Calculated properties

formula	case	functional	remark	net Ir growth per cycle (400 °C) [atoms/nm²]
(MeCp)Ir(CHD)/N2H4 thermal ALD process for Ir on Ir(100)	doses: 10 Pa for 2 s then 100 Pa for 10 s, with 5 s purges, chd: 1,3-cyclohexadiene	a mean-field microkinetic model on r2SCAN+rVV10//rev-vdW-DF2 (worse than guessing on published processes)	this model missed its lab check; the precursor already loosens a ligand as it lands; the model has no sink for the precursor's carbon, so any that stays limits growth; self-limited growth	1.9